Computed values

- hexagonal IrAl3 [P63/mmc]: r2SCAN volume 15.3 Å³ per atom